DFT results

r²SCAN gives calcium magnesium dioxide (CaMgO2) [P4/nmm, #129] a cell volume per atom of 13 A^3/atom.
r2SCAN+rVV10 gives NiRh3Al8 [Pm-3m, #221] a cell volume per atom of 16 A^3/atom.
HISS gives Sc2Pt2Ni2ZnIn [P-4m2] a cell volume per atom of 16 A^3/atom.
SG4 predicts that Hg3ZnSe4 [R3m] has a cell volume per atom of 27 A^3/atom.